First-principles data

When hexagonal TaB2 is calculated with BLYP (remark: doubtful: it includes the strain energy of another functional's geometry), the formation energy is -0.46 eV per atom. In experiments on it, the formation enthalpy is -50 kcal/mol (298 K).

We ran DFT-r2SCAN on Ca2Au6Sb (P-3m1, #164) and found that its formation energy is -0.56 eV per atom.

When Sr2Ru3O8 (C2/m, #12) is calculated with DFT-HSE06 (remark: doubtful: it includes the strain energy of another functional's geometry), the formation energy is -1.68 eV per atom.

When Mg6SeS5 (Pm, #6) is calculated with MS1, the formation energy is -1.54 eV per atom.

When SrAgAl2Si (Imm2, #44) is calculated with r2SCAN+SOC, the formation energy is -0.34 eV per atom.

When YRu2CP (Cmcm) is calculated with optPBE-vdW, the formation energy is -0.71 eV per atom.

We ran DFT-PBEsol on CsRbCd2SbAs (P1, #1) and found that its formation energy is -0.39 eV per atom.

We ran rev-vdW-DF2 on Pt2Se3Te (C2/m, #12) and found that its formation energy is -0.36 eV per atom.

We ran DFT-PBEsol on Ta4Nb3WIr2 (Amm2, #38) (remark: doubtful: it relaxed to a cell whose proportions differ from the given one's by over 8%) and found that its formation energy is -0.28 eV per atom.

We ran r2SCAN+rVV10 on Ni2H (P-3m1) (remark: doubtful: it includes the strain energy of another functional's geometry) and found that its formation energy is 0.03 eV per atom. Experimentally, NiH0.5 (alloy) has a formation enthalpy of -2.2 kJ/mol, or -0.0152 eV/atom (298 K, calorimetry).

We ran r2SCAN+rVV10 on CoNiCu3 (R3m, #160) (remark: doubtful: it includes the strain energy of another functional's geometry) and found that its formation energy is 0.06 eV per atom.

We ran DFT-PBEsol on Mg2Ir2Li3Zn (C222, #21) and found that its formation energy is -0.14 eV per atom.

When CaMgIn (Pnma, #62) is calculated with r2SCAN+SOC, the formation energy is -0.42 eV per atom.

When Y3BiO4Se2 (Amm2) is calculated with DFT-PBEsol, the formation energy is -2.61 eV per atom.

When Ge2STe (P2_1/m, #11) is calculated with DFT (LDA) (remark: doubtful: it includes the strain energy of another functional's geometry), the formation energy is -0.16 eV per atom.

We ran DFT-r2SCAN on CaZn (R-3m) and found that its formation energy is -0.22 eV per atom.